r²SCAN gives Sc3AuN (scandium gold nitride) (Imma, No. 74) an unscreened plasma energy of the conduction electrons of 2.82 eV, a lowest principal unscreened plasma frequency of 2.65 eV, a first (lowest) plasmon energy of 13.09 eV, an αs (opaque sample) of 57 %, a daylight transmittance of a 10 nm film of 36 % and an energy width ΔE of the hyperbolic window of 0.00 eV.
r2SCAN+rVV10 predicts that CsTl3Br8 (cesium thallium bromide) (P-3m1, No. 164) has a conduction-band effective mass of 0.41 m_0.